Computed values

baddeleyite-type HfO$_{2}$, Cr$_{\mathrm{Hf}}$ defect, total magnetization (μB): 3 for q = -1, 4 for q = -2 / r²SCAN (remark: one vibration describes it poorly; the host also self-traps holes; such values missed their lab check) / full width at half maximum of the emission band at 0 K for hole capture at charge -2 0.46 eV